DFT results

| compound | symmetry | case | method | result | experimental value |
|---|---|---|---|---|---|
| In2Ga2BAs5 | Imm2 | ordered Imm2 structure with 60% unlike-atom pairs | HSE | theoretical density 5.481 g/cc; average nearest-neighbour interatomic distance 2.414 Å | - |
| hafnium(II) oxide | P-62m | - | r²SCAN | theoretical density 12.98 g/cc; average nearest-neighbour interatomic distance 2.161 Å; unit-cell parameter a 5.209 Å; lattice parameter c 3.176 Å; mean first-shell distance ⟨R⟩ for the Hf site 2.216 Å | - |
| sodium bismuth disulfide | Cmmm | - | GGA-PBEsol | theoretical density 5.268 g/cc; average nearest-neighbour interatomic distance 2.801 Å; unit-cell parameter a 8.094 Å; lattice constant b 11.34 Å; lattice parameter c 8.136 Å | - |
| Cd2Zn2STe3 | R3m | - | r²SCAN | theoretical density 5.432 g/cc; average nearest-neighbour interatomic distance 2.619 Å; unit-cell parameter a 4.347 Å; lattice parameter c 43.17 Å; mean Cd-site bond distance (CN = 4) 2.746 Å | - |
| α-N | Pa-3 | -2.4% uniaxial strain along [110] | rev-vdW-DF2 | theoretical density 1.119 g/cc; average nearest-neighbour interatomic distance 1.111 Å; distance from nitrogen to the closest atom in its first coordination shell 1.111 Å; distance from N to its farthest first-shell neighbor 1.111 Å; mean strain normal to the load axis 1.115 % | unstrained N2 (cubic, Pa-3): density 1.03 g/cm³ (20 K) |
| tribasic sodium phosphate | I-42m | - | r²SCAN | theoretical density 2.536 g/cc; average nearest-neighbour interatomic distance 1.824 Å; unit-cell parameter a 4.887 Å; lattice parameter c 8.986 Å; mean Na-site bond distance (CN = 4) 2.284 Å | - |
| Ta2RhPt | Cmmm | - | r²SCAN | theoretical density 17.21 g/cc; average nearest-neighbour interatomic distance 2.820 Å; unit-cell parameter a 5.641 Å; lattice constant b 7.982 Å; lattice parameter c 2.827 Å; mean Ta-site bond distance (CN = 12) 2.823 Å | - |
| A15 Ti3Sb | - | -1.6% (001) biaxial strain | r²SCAN | theoretical density 6.374 g/cc; average nearest-neighbour interatomic distance 2.643 Å; distance from titanium to the closest atom in its first coordination shell 2.535 Å; distance from Ti to its farthest first-shell neighbor 3.207 Å; relative change in the (001) interplanar spacing 1.143 % | - |
| CaAlCl5 | C2/c | - | r²SCAN | theoretical density 2.320 g/cc; average nearest-neighbour interatomic distance 2.364 Å; unit-cell parameter a 10.82 Å; lattice constant b 7.666 Å; lattice parameter c 9.283 Å; angle between the a and c axes of the conventional cell 114.7 degrees | - |
| Ni2AuIn2 | P3m1 | - | r²SCAN | theoretical density 10.72 g/cc; average nearest-neighbour interatomic distance 2.573 Å; unit-cell parameter a 4.303 Å; lattice parameter c 5.253 Å; mean Au-site bond distance (CN = 11) 2.834 Å | - |
| Hg2GaBi5 | Cm | - | GGA-PBEsol | theoretical density 11.31 g/cc; average nearest-neighbour interatomic distance 3.013 Å; unit-cell parameter a 9.993 Å; lattice constant b 8.775 Å; lattice parameter c 6.871 Å; angle between the a and c axes of the conventional cell 132.4 degrees | - |
| Pd7Hg | Fm-3m | - | r²SCAN | theoretical density 12.57 g/cc; average nearest-neighbour interatomic distance 2.806 Å; unit-cell parameter a 7.935 Å; mean Hg-site bond distance (CN = 12) 2.806 Å | - |